Calculated properties

[HSE06+D3(BJ)] gallium aluminum sulfide (Ga7AlS8) [No. 156]: theoretical smallest direct gap = 2.788 eV, hole eff. mass (directional harmonic avg.) = 0.507 mₑ
[evGW0@r2SCAN] MgHg2ZnTe4 [P3m1]: theoretical smallest direct gap = 0.888 eV
[HSE06] Pb5Se4Te [No. 166], biaxially strained by -2% in the (0001) plane: theoretical smallest direct gap = 0.764 eV, total energy per atom referenced to zero strain = 5.720 meV/atom, average of the two in-plane principal stresses (tension taken as positive) = -1.540 GPa
[PBEsol] lanthanum titanium tantalum oxide (LaTiTaO6) [No. 163], biaxially strained by -0.5% in the (0001) plane: theoretical smallest direct gap = 3.588 eV
[RS-DDH+SOC] CaBiS2Br [C2/m], +2% biaxial strain in the (010) plane: theoretical smallest direct gap = 2.731 eV
[HSE06] rubidium palladium hydride (Rb2PdH6) [No. 225], +1.6% axial strain along [110] at fixed cross-section: theoretical smallest direct gap = 4.517 eV
[DD-PBE0] rubidium sodium hydride (RbNa2H3) [No. 71]: theoretical smallest direct gap = 5.649 eV
[r²SCAN] NaCl-type BaO, uniaxially strained by +0.8% along [001]: theoretical smallest direct gap = 2.358 eV [experimental value: unstrained BaO (NaCl type, Fm-3m): smallest direct gap 3.98 eV (single crystal, 2 K, direct gap at X point)]
[HSE06] GaAsO4 [I41/amd]: theoretical smallest direct gap = 3.733 eV
[SCAN+rVV10] ScSnSbTe4 [No. 160], uniaxially strained by -2% along [0001]: theoretical smallest direct gap = 0.392 eV
[LDA] barium hafnium oxide (Ba3Hf2O7) [No. 139], biaxially strained by -1.5% in the (100) plane: theoretical smallest direct gap = 3.524 eV
[r2SCAN50] Sr2Nb2Se7 [Cmc21]: theoretical smallest direct gap = 2.264 eV
[HSE06] CaZn3SeTe3 [No. 160], at 2 GPa: theoretical smallest direct gap = 2.400 eV
[rSCAN] magnesium cadmium zinc sulfide (Mg2CdZnS4) [No. 156]: theoretical smallest direct gap = 2.497 eV
[HSE03+SOC] FrScO2 [P63/mmc]: theoretical smallest direct gap = 3.996 eV
[r²SCAN] MgZnSSe [No. 115]: theoretical smallest direct gap = 2.711 eV
[HSE03+SOC] In2Ga2PSbAs2 [No. 6], at the lattice parameters of In2Al2PSbAs2: theoretical smallest direct gap = 0.268 eV
[HISS] La4Se3SAt4 [Cm]: theoretical smallest direct gap = 3.631 eV
[r2SCAN0] BiPS2I2 [Pm]: theoretical smallest direct gap = 2.456 eV
[HSE06] Zn2SSe [No. 186]: theoretical smallest direct gap = 2.662 eV
[HISS] Mg5S4Te [No. 119], biaxially strained by -1% in the (001) plane: theoretical smallest direct gap = 3.162 eV
[HSE06] wurtzite MgTe, at 2 GPa: theoretical smallest direct gap = 3.549 eV [experimental value: MgTe (β, wurtzite, P63mc) at ambient pressure: band gap 3.49 eV (direct)]
[r²SCAN] gallium aluminum phosphide (Ga2AlP3) [No. 156], biaxially strained by +1% in the (0001) plane: theoretical smallest direct gap = 2.164 eV
[r2SCAN+D3(BJ)] ThSe2Cl2 [No. 12], biaxially strained by -3% in the (001) plane: theoretical smallest direct gap = 1.548 eV